DFT results

With PBEsol, we obtain for orthorhombic palladium disulfide(0 1 0) (Pbca) (8.4 Å thick film) a mean nearest-neighbor separation of 2.152 Å, a height difference between the highest and lowest nuclei in the film of 7.143 Å and a shortest interatomic distance of 2.048 Å. Calculations on an ultrathin sheet of monoclinic Ga$_3$InSe$_4$ (P2$_1$/m) (1-layer) with r²SCAN+D3(BJ) yield a mean nearest-neighbor separation of 2.474 Å, an out-of-plane distance between the outermost atoms of 5.040 Å, an a-axis lattice constant of 3.813 Å and a cell parameter along the b axis of 6.619 Å. With PBEsol, we obtain for a (101)-oriented film of AgTh$_2$ (ca. 9 Å thick, outermost silver exchanged for gold) a mean nearest-neighbor separation of 3.026 Å, an out-of-plane distance between the outermost atoms of 7.266 Å and a nearest-neighbor distance between a substituted site and the rest of the film of 2.958 Å. Calculations on tetragonal PtAu(1 1 0) (P4/mmm) (11.9 Å thick film) with PBEsol yield a mean nearest-neighbor separation of 2.783 Å, a height difference between the highest and lowest nuclei in the film of 10.08 Å and a shortest interatomic distance of 2.727 Å. With PBEsol, we obtain for monoclinic Pb$_5$Se$_2$Te$_3$(0 1 0) (C2/m) (12.6 Å thick film) a mean nearest-neighbor separation of 2.957 Å, a height difference between the highest and lowest nuclei in the film of 9.780 Å and a shortest interatomic distance of 2.838 Å. Calculations on orthorhombic RuAsN(1 0 0) (Pmn2$_1$) (4.2 Å thick film) with PBEsol yield a mean nearest-neighbor separation of 1.906 Å, a height difference between the highest and lowest nuclei in the film of 3.469 Å and a shortest interatomic distance of 1.888 Å. With PBE, we obtain for cubic rhodium(0 0 1) (Fm$\bar{3}$m) (17.2 Å thick film) a mean nearest-neighbor separation of 2.681 Å, a height difference between the highest and lowest nuclei in the film of 15.18 Å and a shortest interatomic distance of 2.650 Å. With PBE, we obtain for the (11-20) surface of MgCdZnTe3 (P3m1) (6.8 Å film) a mean nearest-neighbor separation of 2.718 Å, a height difference between the highest and lowest nuclei in the film of 5.113 Å and a shortest interatomic distance of 2.611 Å.